Within rev-vdW-DF2, Mo(CO)4 adsorbed on the Mo(321) surface is found to have a shortest bond from adsorbate Mo to surface Mo of 2.69 Å, a shortest bond from adsorbate C to surface Mo of 2.18 Å, a shortest bond from adsorbate O to surface Mo of 2.12 Å, a longest Mo-C bond length within the adsorbate of 2.19 Å and a longest C-O bond length within the adsorbate of 1.41 Å.

Mo(HBr)N on Mo/N-terminated β-Mo2N(001) was studied in rev-vdW-DF2, where its shortest bond from adsorbate Mo to surface Mo equals 2.43 Å, its shortest bond from adsorbate N to surface Mo equals 2.08 Å, its Mo-Br bond length within the adsorbate equals 2.63 Å, its Br-H bond length within the adsorbate equals 1.48 Å and its Mo-N bond length within the adsorbate equals 1.83 Å.